GaAs (gallium monoarsenide), Be_Ga-Sn_Ga complex, charge state 0, Cs symmetry | PBEsol at r2SCAN's lattice | mean Be–As distance over 4 neighbors of the defect Be atom in a 64-site cell with one k-point: 2.276 Å